## PtAu₈Ag₆ (R3̄, no. 148), neutral missing gold atom (next to 6 Ag and 7 Au), 30-atom cell, μi = μi(pure element)
HSE06 results
remark: doubtful: it includes the strain energy of another functional's geometry
formation energy: 0.63 eV

## FeNiZn₂ (P4mm, no. 99), neutral nickel-on-zinc antisite (next to 4 Fe and 8 Zn), 32-atom cell, μi = μi(pure element)
HSE06 results
remark: doubtful: it includes the strain energy of another functional's geometry
formation energy: -0.58 eV

## half-Heusler HfRhAs (F-43m), neutral Hf vacancy, 24-atom cell, from the pure elements
LDA results
remark: doubtful: it includes the strain energy of another functional's geometry
formation energy: 4.85 eV

## ordered Ta₀.₅Nb₀.₅MoC (P3m1, no. 156), neutral missing carbon atom (next to 3 Mo and 3 Ta), 24-atom cell, μi = μi(pure element)
BLYP results
remark: doubtful: it includes the strain energy of another functional's geometry
formation energy: 2.12 eV

## Ta2NbFe8Ga (P3m1), neutral Ta vacancy (next to 12 Fe, 3 Ga and 1 Nb), 36-atom cell, from the pure elements
r2SCAN results
remark: doubtful: it includes the strain energy of another functional's geometry
formation energy: 3.16 eV

## HfTiN2 (R3m), neutral Hf-on-Ti antisite, 28-atom cell, from the pure elements
HSE06 results
remark: doubtful: it includes the strain energy of another functional's geometry
formation energy: 0.06 eV

## Y2ScInN4 (Cmmm), neutral In vacancy, 32-atom cell, from the pure elements
SCAN+rVV10 results
remark: doubtful: it includes the strain energy of another functional's geometry
formation energy: 4.67 eV

## HfFe₅ (F4̄3m, no. 216), neutral hafnium-on-iron antisite (16-fold site), 24-atom supercell, Fe-rich conditions
MACE-MPA-0 (machine-learned potential) results
formation energy: -0.13 eV

## Sc₄GeO₈ (C2/m, no. 12), neutral missing scandium atom (4-fold site), 26-atom cell, μi = μi(pure element)
PBEsol results
remark: doubtful
formation energy: 12.74 eV

## Sr₂Pd₄Sn₃As (P4̄m2, no. 115), neutral strontium interstitial, 30-atom cell, μi = μi(pure element)
r2SCAN+SOC results
remark: doubtful: it includes the strain energy of another functional's geometry
formation energy: 2.31 eV

## MgY3Ag4 (P4/mmm), neutral Ag vacancy, 32-atom cell, from the pure elements
LDA results
remark: doubtful: it includes the strain energy of another functional's geometry
formation energy: 1.45 eV

## NbAuAl (I4mm, no. 107), neutral missing gold atom, 27-atom cell, μi = μi(pure element)
r2SCAN+SOC results
formation energy: 1.14 eV

## SnSi₁₀C (Pm, no. 6), neutral missing silicon atom (site 7 of 10), 48-atom cell, μi = μi(pure element)
MACE-MPA-0 (machine-learned potential) results
formation energy: 2.25 eV

## AuBiAs (P2₁3, no. 198), neutral bismuth interstitial, 24-atom cell, μi = μi(pure element)
PBEsol+D3(BJ) results
remark: doubtful: it includes the strain energy of another functional's geometry
formation energy: 1.16 eV

## YZr2Zn (P4mm), neutral Zn vacancy, 32-atom cell, from the pure elements
PBEsol results
formation energy: 1.32 eV

## AgCu4AuSn2 (Amm2), neutral Cu-on-Au antisite, 32-atom cell, from the pure elements
HSE06 results
remark: doubtful: it includes the strain energy of another functional's geometry
formation energy: 0.14 eV

## IrPd₃ (I4/mmm, no. 139), neutral oxygen interstitial, 32-atom supercell, Ir-rich conditions
r2SCAN results
formation energy: 1.10 eV

## In₅GaAs₅Sb (Cm, no. 8), neutral arsenic interstitial, 36-atom cell, μi = μi(pure element)
PBEsol results
remark: doubtful
formation energy: 2.01 eV

## Ba2SiS4 (P21/m), neutral Ba vacancy (8-fold site), 28-atom cell, from the pure elements
MACE-MPA-0 (machine-learned potential) results
formation energy: 5.65 eV

## LuAlO₃ (Imma, no. 74), neutral lithium interstitial, 40-atom cell, μi = μi(pure element)
r2SCAN+rVV10 results
formation energy: 4.38 eV

## Hf₁₂ZrAl₃ (P4/mmm, no. 123), neutral missing hafnium atom (site 4 of 5), 32-atom cell, μi = μi(pure element)
PBEsol results
formation energy: 2.35 eV

## Mo₅Cr₄ (I4/mmm, no. 139), neutral missing chromium atom, 27-atom supercell, Cr-rich conditions
SevenNet-l3i5 (machine-learned potential) results
formation energy: 2.57 eV

## Ga4PAs2Sb (Amm2), neutral Ga vacancy (next to 2 As and 2 Sb), 32-atom cell, from the pure elements
PET-OMat-S (machine-learned potential) results
formation energy: 1.77 eV

## Sc₆NbO₁₂ (R3̄, no. 148), neutral missing oxygen atom (3-fold site), 38-atom cell, μi = μi(pure element)
TM results
remark: doubtful: it includes the strain energy of another functional's geometry
formation energy: -0.49 eV